Calculated properties

At the LAK + Boltzmann transport level, pristine, atomically flat Ir(322) surface of fcc Ir (primitive surface cell) (remark: the same calculation in r2SCAN missed its lab check) shows a surface diffuseness 1 − p (0 = fully specular) of 0.756, a ⟨Δρ·d⟩ per surface, average over current directions, thick film of 4.81 μΩ cm nm, a one surface's contribution to (ρ − ρ_0)d in a thick film with current along [01-1] of 3.76 μΩ cm nm, a one surface's contribution to (ρ − ρ_0)d in a thick film with current along [4-3-3] of 5.85 μΩ cm nm, a surface diffuseness 1 − p of the unrelaxed structure (0 = fully specular) of 0.736 and a slope of film resistivity versus inverse thickness per surface, thick-film limit, if surface scattering were fully diffuse of 6.36 μΩ cm nm.

At the r2SCAN on r2SCAN+rVV10 geometries level, a free-standing Hf0.5Zr0.5O2 slab (parent phase: monoclinic P21/c, orientation: (-111), cation layers: 6) (Hf and Zr in alternate planes, bare, doped with 1 Ti for Hf per 44 Å² cell, dopants in the second cation layer) (remark: the same calculation in r2SCAN+rVV10 missed its lab check) shows a segregation energy relative to the slab center (negative = favorable) of 0.021 eV per Ti.

At the B3LYP-D4/C-PCM level, the third TS in the Zr-O bond-breaking reaction between HF2⁻(aq) and the ZrO2 model cluster Zr(OH)3-OZr(OH)3 (3 further explicit waters, etchant at 1 mol/L, a path on which the metal first binds the new group; at this point: 2 H transfers) shows a length of the Zr–O bond to the leaving group of 2.092 Å and an imaginary frequency (absolute value) of 1003 cm^-1.

According to optB88-vdW//PBE0-D3(BJ), the gas-phase reaction SiF2I2 → SiF2 + I2 (remark: not checked against measurements) has an enthalpy change for the reaction at 298 K of 246.7 kJ mol⁻¹.

At the HSE06 + Boltzmann transport with a constant mean free path level, orthorhombic YNiC2 (space group #38) (r2SCAN structure, axes a < b < c) (remark: the same calculation in r2SCAN missed its lab check; the lattice has imaginary phonons at 295 K in one or more functionals; a component's sign depends on the scattering that is assumed; so anisotropic that a polycrystal's value can lie far from the mean) shows an ordinary Hall coefficient for B ∥ a and ω_cτ ≪ 1 at 295 K (R_H < 0 for electrons) of 32.6 ×10⁻¹⁰ m³/C, an ordinary low-field Hall coefficient R_H for B ∥ b at 295 K (negative for electrons) of -3.20 ×10⁻¹⁰ m³/C, a R_H (ordinary, B → 0, B ∥ c, T = 295 K, negative if electron-like) of -1.13 ×10⁻¹⁰ m³/C and an orientationally averaged weak-field ordinary Hall coefficient at 295 K of 9.41 ×10⁻¹⁰ m³/C.

According to transition-state theory on r2SCAN+rVV10, the reaction Si-N + HCl → Si-Cl + H-N of one molecule with one Si-N bond in hydrogenated amorphous SiCN with 39 atomic percent hydrogen (simulated as Si36N22C28H54) (at one 1.77 Å bond picked as typical, with the attacked Si bonded to 3 N and 1 C, and the leaving N to 3 Si at angles of 118° and 122° to the bond) (remark: not checked against measurements; the glass is a bond-switching model; may be several orders of magnitude too high; the highest of 2 saddles; rough, as the saddle's unstable mode wasn't resolved; no tunnelling or back reaction) has a decadic logarithm of the rate in s⁻¹, normalised per bond, with the dissolved molecules in equilibrium with 1 bar of gas at 25 °C of -2.3.

According to RPBE + Boltzmann transport, α-titanium (remark: the lattice has imaginary phonons at 295 K in one or more functionals; the mean free path is too short for Boltzmann transport to be reliable) has a phonon-limited electrical resistivity along a at 373 K of 58.4 uOhm cm, an electrical resistivity due to phonon scattering at 373 K, current along c of 58.6 uOhm cm and a directionally averaged electron-phonon resistivity at 373 K of 58.5 uOhm cm.

At the PBE0-D3(BJ)/SMD//B3LYP-D4 with 12 explicit outer waters level, the aqueous equilibrium [Fe(C2H5NO2)(OH)(H2O)4]²⁺ + C2H4NO2⁻ ⇌ [Fe(C2H4NO2)2(H2O)2]⁺ + 3 H2O (ligand, in any protonation state: glycinate) (remark: the same calculation in ωB97M-V/SMD missed its lab check; the method's mean absolute error on like measurements is 2.2 log units) shows a log10 of the complex formation constant at 25 °C of 9.0.